Computed values

With binary-encounter-Bethe (BEB) theory on Hartree-Fock orbitals with an ωB97M-V threshold, we obtain for gaseous BMe(NH3) (name: ammine(methyl)boron) (remark: this method missed its lab check) a maximum total ionisation cross section by electron impact of 9.34 Å².
Calculations on gaseous OsBr (name: osmium monobromide) with binary-encounter-Bethe (BEB) theory on G0W0 levels//ωB97X-D3(BJ) (remark: not checked against measurements) yield a maximum total ionisation cross section by electron impact of 12.1 Å² and an electron impact energy at maximum σ$_{ion}$ of 60 eV.
Calculations on gaseous As(CF3) (name: (trifluoromethyl)arsenic) with binary-encounter-Bethe (BEB) theory on G0W0 levels//ωB97X-D3(BJ) (remark: this method missed its lab check) yield a maximum total ionisation cross section by electron impact of 8.49 Å².
Calculations on gaseous SiPhF3 (name: trifluoro(phenyl)silane) with binary-encounter-Bethe (BEB) theory on G0W0 levels//ωB97X-D3(BJ) (remark: this method missed its lab check) yield a maximum total ionisation cross section by electron impact of 18.5 Å².
Calculations on gaseous Mg(allyl)2 (name: bis(allyl)magnesium) with binary-encounter-Bethe (BEB) theory on Hartree-Fock orbitals with an ωB97M-V threshold (remark: this method missed its lab check) yield a maximum total ionisation cross section by electron impact of 18.0 Å².
With binary-encounter-Bethe (BEB) theory on G0W0 levels//ωB97X-D3(BJ), we obtain for gaseous SnCl3(dmae) (name: trichloro(2-dimethylaminoethoxo)tin) (remark: this method missed its lab check) a maximum total ionisation cross section by electron impact of 28.6 Å².
Calculations on gaseous Mo(C2Me2)(CO)4 (name: (2-butyne)tetracarbonylmolybdenum) with binary-encounter-Bethe (BEB) theory on G0W0 levels//ωB97X-D3(BJ) (remark: not checked against measurements) yield a maximum total ionisation cross section by electron impact of 28.6 Å² and an electron impact energy at maximum σ$_{ion}$ of 80 eV.
Calculations on gaseous Ti(NMe2)2(OH) (name: bis(dimethylamido)(hydroxo)titanium) with binary-encounter-Bethe (BEB) theory on G0W0 levels//ωB97X-D3(BJ) (remark: not checked against measurements) yield a maximum total ionisation cross section by electron impact of 24.1 Å² and an electron impact energy at maximum σ$_{ion}$ of 76 eV.
Calculations on gaseous AlCl(NH3) (name: amminechloroaluminium) with binary-encounter-Bethe (BEB) theory on Hartree-Fock orbitals with an ωB97M-V threshold (remark: this method missed its lab check) yield a maximum total ionisation cross section by electron impact of 10.1 Å².
Calculations on gaseous WEtCl5 (name: pentachloro(ethyl)tungsten) with binary-encounter-Bethe (BEB) theory on G0W0 levels//ωB97X-D3(BJ) (remark: not checked against measurements) yield a maximum total ionisation cross section by electron impact of 28.5 Å² and an electron impact energy at maximum σ$_{ion}$ of 68 eV.
With binary-encounter-Bethe (BEB) theory on G0W0 levels//ωB97X-D3(BJ), we obtain for gaseous HfCl (name: hafnium monochloride) (remark: not checked against measurements) a maximum total ionisation cross section by electron impact of 10.0 Å² and an electron impact energy at maximum σ$_{ion}$ of 54 eV.
With binary-encounter-Bethe (BEB) theory on Hartree-Fock orbitals with an ωB97M-V threshold, we obtain for gaseous BFBr2 (name: dibromofluoroborane) (remark: this method missed its lab check) a maximum total ionisation cross section by electron impact of 9.65 Å².